Simulation summary

rSCAN run on CuPtSn8 in C222 (remark: doubtful: it includes the strain energy of another functional's geometry) finished: alloy formation enthalpy from the Ccce parent compounds PtSn4 and CuSn4 = 7.336 meV atom⁻¹